* rhombohedral LaN3W: strained cells' stresses (r2SCAN) longitudinal modulus, as AMSET was given it 258 GPa
* In2GeS (I-42d): strained cells' stresses (r2SCAN+rVV10) longitudinal modulus, as AMSET was given it 85 GPa
* CoSSb (No. 198), temperature: 600, carriers: electrons, doping: 19: strained cells' stresses (r2SCAN+rVV10) longitudinal modulus, as AMSET was given it 252 GPa
* Ta2Pt3Se8 (Pbam): strained cells' stresses (r2SCAN) longitudinal modulus, as AMSET was given it 56 GPa